Si<sub>3</sub>N<sub>4</sub>(0001) (β phase, NH<sub>2</sub>: 6.0 nm⁻², NH: 6.0 nm⁻²), Cl atom (in Cl2H2HfN; bonded to Hf; accepting an H bond from N; one of 2 alike) of the adsorbed product of the step N-HfCl3* + NH3 → N-HfCl2(NH2)* + HCl (earlier: HfCl4 binds at N-H and loses Cl as HCl), adsorbed at a surface density of 0.67 × 10¹⁴ per cm² by r2SCAN+rVV10 (remark: the product may have lower forms) -> d(Cl–Hf) 2.54 Å, H···A distance as acceptor A in N–H···A 2.30 Å, height z (z = 0 at the top heavy atom of the adsorbate-free surface) 2.5 Å